Computed values

Q: What does r2SCAN on HSE06 geometries give for La on Hf's site next to Zr on Hf's site in HfO2 [Pca21] (charge 0, spin 1/2, about C1 symmetry, nucleus: O with 1 O at 2.08 Å and 4 Hf at 2.19 to 2.32 Å, 2.08 Å from the atom with the most spin) (remark: a lower, rearranged state exists; the electron may be partly the host's own; in a test radical the isotropic part was over 25% off the all-electron value)?
A: The a_iso(¹⁷O) is -83.9 MHz and the ¹⁷O anisotropic hfi parameter (A∥ − a)/2 is -61.4 MHz.